{"formula": "vapor-phase SiCl2 insertion into a bond of Pt(CH3)2(CO)2 producing Pt(SiCl2CH3)(CH3)(CO)2", "xc": "ωB97X-D3(BJ)", "activation entropy at 298 K and 1 bar (from separated reactants, singlet path) [J/(mol K)]": -188.0, "zero-point contribution to the activation enthalpy (from separated reactants, singlet path) [kJ/mol]": 4.2}